Simulation summary

tetragonal Ba3Mg4La (P4/mmm), Zr substitutional on La, 1 in 4 by vdW-DF3-opt2 → density of states N(E) averaged over approximately EF ± 0.4 eV 0.985 states/eV per atom
monoclinic Ca3MgGe8O20 (Pm) by rigid-ion Morse (force field) → K0 172 GPa
triclinic BaI4 (P-1), (100)-oriented surface, 11.5 Å film by LDA (remark: doubtful: it includes the strain energy of another functional's geometry) → surface formation energy 0.20 J m-2
CaPb2SnTe2S2 (P2/m) by r2SCAN (remark: doubtful: the gap is so narrow that the bands may be inverted) → reciprocal of the direction-averaged inverse hole effective mass 0.064 m_0
Ti2Co2Ni2GaAl (P-4m2) by GAM → density of states N(E) averaged over approximately EF ± 0.4 eV 0.759 states/eV per atom, spin polarisation of the electronic states near the Fermi level -11.17 %, largest single-site spin moment (m_max) 0.945 μB
hexagonal Mg3RhPd2Ga3 (P-62m), neutral Rh-on-Ga antisite defect, 27-atom cell, from the pure elements by PET-OMAD-S (machine-learned potential) (remark: doubtful: it relaxed to a cell whose proportions differ from the given one's by over 8%) → defect formation energy 0.93 eV
cubic ZrAu2Ga (Fm-3m) by r2SCAN+SOC (remark: doubtful) → density of states N(E) averaged over approximately EF ± 0.2 eV 0.347 states/eV per atom, ⟨vF⟩ 7.339 10⁵ m/s
magnesium metasilicate post-perovskite, (110)-oriented surface, 7.7 Å film by HISS (remark: doubtful: it includes the strain energy of another functional's geometry) → surface formation energy 1.79 J m-2